First-principles data

With vdW-DF, we obtain for Rh$_5$CoAl$_4$ [P4/mmm] a net magnetic moment of 0.28 μB per atom. With DFT (PBEsol), we obtain for a (001) surface slab of YFe$_4$Sn$_6$ (approximately 9 Å thick, indexed in the ordered unit cell, with Si on the outermost Sn sites) a net magnetic moment of 0.53 μB per atom. With vdW-DF-C09, we obtain for ZnVO$_3$(001) [P-1] (15.0-Å-thick slab) a net magnetic moment of 0.20 μB per atom. With hybrid DFT (HSE06), we obtain for the (010) surface of IrF4 [Fdd2] (11.9 Å film) a net magnetic moment of 0.36 μB per atom. Calculations on ScFeC$_2$ [P4/nmm] with DFT (r2SCAN) yield a net magnetic moment of 0.46 μB per atom. With hybrid DFT (HSE06), we obtain for Fe$_2$Ge [I4/mmm] a net magnetic moment of 1.91 μB per atom. With hybrid DFT (HSE06), we obtain for CuMoO$_4$ [Cmcm] a net magnetic moment of 0.17 μB per atom. Calculations on RuNi$_3$Cu$_2$(11-20) [P3m1] (3.8-Å-thick slab) with DFT (r2SCAN) yield a net magnetic moment of 0.68 μB per atom. With DFT (r2SCAN), we obtain for oP10-CrB$_4$(001) (4.2-Å-thick slab) a net magnetic moment of 0.30 μB per atom. With DFT (PBEsol), we obtain for a (110) surface slab of Ti$_3$Sn (ca. 10 Å thick, outermost tin exchanged for silicon) (remark: doubtful) a net magnetic moment of 0.10 μB per atom. With DFT (r2SCAN), we obtain for CoNi$_5$(101) [P4/mmm] (11.9-Å-thick slab) a net magnetic moment of 0.93 μB per atom. With AM05, we obtain for CsOsF$_6$ [R-3m] a net magnetic moment of 0.38 μB per atom. Calculations on a (110) surface slab of Ti$_3$Co$_2$Cu (ca. 8 Å thick) with DFT (r2SCAN) (remark: doubtful) yield a net magnetic moment of 0.02 μB per atom. Calculations on A-type Tb$_2$O$_3$(0001) (5.8-Å-thick slab) with PBEsol+SOC yield a net magnetic moment of 2.37 μB per atom. With DFT (PBEsol), we obtain for MgRuO4 [I41/a] a net magnetic moment of 0.17 μB per atom. With PBEsol+SOC, we obtain for NaDySe$_2$(11-20) [R-3m] (4.1-Å-thick slab) a net magnetic moment of 1.23 μB per atom.